We ran DFT (r2SCAN) on one aluminum and one nickel atom with their lattice sites swapped in Al₂NiSc (Cmcm) (charge: 0) and found that its formation energy of a pair of neighbouring anti-site defects is 1.81 eV.
When nitrogen incorporated on the tellurium sublattice (NTe) in K₂Te₃ (Pnma) (4c position, (x, y, z) = (0.02, 0.25, 0.7), growth chemical potentials minimizing the defect's E_form) is calculated with r2SCAN+rVV10 with HSE06 band edges, the formation energy E_f of the defect with charge -1 for a Fermi level at the top of the valence band is 4.71 eV.
We ran r2SCAN with HSE06 band edges on indium incorporated on the cadmium sublattice (InCd) in CdMgSi₂As₄ (I4̄) and found that its (+1/0) level relative to the valence band maximum is 1.86 eV and its (+1/0) level's depth below the conduction band minimum is 0.03 eV.
When a (001)-oriented surface of Sr₂P₆O₁₇ (P2₁) (terminated by O over PO₃ (out of PO₄), half a layer of P, O (out of PO₄) and Sr, from the bulk band edges) is calculated with DFT (r2SCAN), the IP is 7.96 eV.
When a gallium vacancy defect (VGa) in GaInS₃ (Cmc2₁) (in the growth limit that most favours this defect) is calculated with r2SCAN+rVV10 with HSE06 band edges (remark: further charges may be stable), the formation energy E_f of the defect with charge +3 for a Fermi level at the top of the valence band is -0.65 eV, the formation energy E_f of the defect with charge +2 for a Fermi level at the top of the valence band is 0.08 eV, the formation energy E_f of the defect with charge +1 for a Fermi level at the top of the valence band is 0.75 eV, the formation energy E_f of the defect with charge 0 for a Fermi level at the top of the valence band is 2.62 eV, the formation energy E_f of the defect with charge -1 for a Fermi level at the top of the valence band is 3.92 eV and the formation energy E_f of the defect with charge -2 for a Fermi level at the top of the valence band is 5.73 eV.
In experiments on GaN (P63mc), the electron affinity is 4.11 eV. When the (100) surface of rock-salt GaN (Fm-3m) (ending in GaN over GaN, from the bulk band edges) is calculated with hybrid DFT (HSE06), the CBM depth below vacuum is 3.26 eV.
When a native oxygen interstitial (Oᵢ) in Mg₄Bi₂O₉ (P3̄c1) (in equilibrium with the competing phases the host would decompose into) is calculated with r2SCAN with HSE06 band edges, the formation energy with the Fermi level at midgap is 2.08 eV.
When a (101)-oriented surface of Pd₇Fe (I4/mmm) (terminated by half a layer of Fe over Pd) is calculated with DFT (r2SCAN), the surface energy per unit area is 1.93 J m-2.
We ran hybrid DFT (HSE06) on a (011)-oriented surface of YLaO₃ (Ibca) (terminated by O over Y, from the bulk band edges) and found that its IP is 5.43 eV.
When titanium incorporated on the hafnium sublattice adjacent to gallium incorporated on the hafnium sublattice (TiHf–GaHf) in ordered Hf₀.₅Zr₀.₅O₂ (Pc) (long-range-ordered alloy) is calculated with hybrid DFT (HSE06) (remark: the host may rearrange around Ga_Hf–Ti_Hf(+1); the host may rearrange around Ga_Hf(+1)), the E_b for (Ga_Hf-Ti_Hf)[+1] formed from Ga_Hf[+1] + Ti_Hf[0] (positive means attraction) is 0.37 eV.
We ran r2SCAN with HSE06 band edges on Mg on Sn's site in Ag2MgSnS4 (P-42m) (in the growth that favours it most) (remark: further charges may be stable) and found that its formation energy E_f of the defect with charge -1 for a Fermi level at the top of the valence band is 2.27 eV and its formation energy E_f of the defect with charge -2 for a Fermi level at the top of the valence band is 3.32 eV.
When chlorine incorporated on the oxygen sublattice (ClO) in kyanite (Al₂SiO₅) (2i site at (0.32, 0.12, 0.32), under the growth conditions most favorable for the defect) is calculated with r2SCAN with HSE06 band edges (remark: further charges may be stable), the formation energy with the Fermi level at midgap is 2.79 eV.